DFT results

| compound | space group | case | method | mean dopant–neighbour distance over the 10 closest atoms [Å] | relative change in mean atomic volume [%] |
|---|---|---|---|---|---|
| orthorhombic PtSi | Pnma | Ag substituting for Pt, 1 in 16 | r2SCAN | 2.711 | 0.714 |